Calculated properties

DFT (PBEsol) gives In2ZnTi (space group P4/mmm) (constrained to the ScZnIn2 lattice) (remark: doubtful) a mean Fermi velocity of 5.188 10⁵ m/s.
DFT-LDA gives RuWTa2 (space group Fm-3m) a mean Fermi velocity of 4.348 10⁵ m/s.
r²SCAN-L gives InCuSn2 (space group P4/mmm) (remark: doubtful) a mean Fermi velocity of 9.973 10⁵ m/s.
LAK predicts that tantalum diantimonide (space group I4/mmm) (constrained to the HfSb2 lattice) (remark: doubtful) has a mean Fermi velocity of 7.386 10⁵ m/s.
DFT-LDA predicts that L12 AgPt3 (space group Pm-3m) (remark: doubtful) has a mean Fermi velocity of 3.928 10⁵ m/s.
HSE06 hybrid DFT predicts that LuCoC2 (space group Amm2) (+2.25% shear strain between [001] and [010]) (remark: doubtful) has a mean Fermi velocity of 2.694 10⁵ m/s.
DFT (PBEsol) gives SnAgPd2 (space group P4/mmm) (remark: doubtful) a mean Fermi velocity of 6.835 10⁵ m/s.
r2SCAN meta-GGA gives InAuNi2 (space group P4/mmm) (constrained to the Pd2AuIn lattice) (remark: doubtful) a mean Fermi velocity of 2.690 10⁵ m/s.
vdW-DF3-opt1 predicts that Ga2AgNb (space group P4/mmm) (remark: doubtful) has a mean Fermi velocity of 5.572 10⁵ m/s.
HSE06 hybrid DFT gives Zn2RhBa (space group R-3m) (remark: doubtful) a mean Fermi velocity of 5.674 10⁵ m/s.
BLYP gives InPtY2 (space group P4/mmm) (remark: doubtful) a mean Fermi velocity of 3.869 10⁵ m/s.
r2SCAN meta-GGA predicts that SnRh (space group P63/mmc) (remark: doubtful) has a mean Fermi velocity of 8.273 10⁵ m/s.
r2SCAN meta-GGA predicts that La2CoSn (space group R3m) has a mean Fermi velocity of 2.359 10⁵ m/s.
AM05 gives ZnRh2Pt (space group I4/mmm) a mean Fermi velocity of 1.957 10⁵ m/s.
HSE06 hybrid DFT gives GaCuSr2 (space group R3m) (remark: doubtful) a mean Fermi velocity of 3.758 10⁵ m/s.
DFT-LDA gives SnGaYZn (space group Pmmm) (remark: doubtful) a mean Fermi velocity of 6.453 10⁵ m/s.
MS2 gives Ag2InAu (space group P4/mmm) (remark: doubtful) a mean Fermi velocity of 9.895 10⁵ m/s.
HSE06 hybrid DFT predicts that CaSr2 (space group I4/mmm) has a mean Fermi velocity of 3.839 10⁵ m/s.
r²SCAN+SOC predicts that AgZn3 (space group I4/mmm) (remark: doubtful) has a mean Fermi velocity of 10.95 10⁵ m/s.
HSEsol gives Al2PtCu (space group Cmmm) (remark: doubtful) a mean Fermi velocity of 12.54 10⁵ m/s.
WC predicts that AgYLaSr (space group P4mm) (constrained to the CaLaYAg lattice) (remark: doubtful) has a mean Fermi velocity of 3.079 10⁵ m/s.
DFT (PBEsol) gives GaCuNi2 (space group P4/mmm) (+2.25% [110]/[001] shear strain) (remark: doubtful) a mean Fermi velocity of 3.804 10⁵ m/s.
rSCAN predicts that AlRe2 (space group I4/mmm) (remark: doubtful) has a mean Fermi velocity of 4.874 10⁵ m/s.
DFT (PBEsol) predicts that PtRh (space group Pmmn) (remark: doubtful) has a mean Fermi velocity of 3.323 10⁵ m/s.